When GaAlPSb in P3m1, trigonal ([0001]–[112̄0] shear strain: +2.25%) is calculated with DFT (r2SCAN), the average nearest-neighbor distance is 2.450 Å, the shortest bond length from Ga to its first coordination sphere is 2.468 Å and the longest Ga bond length in the first coordination shell is 2.649 Å.